Computed values

Formula	Symmetry	Case	Functional	Result
lead oxide PbO	-	neutral V_O in a sheet, 36-atom cell	HSE	calculated maximum gap around the Fermi energy 1.743 eV; calculated HOMO-LUMO gap 1.655 eV
Hg2Zn3S4Se	Imm2	(010) surface, 7.9 Å film	HSE	calculated direct band gap 1.904 eV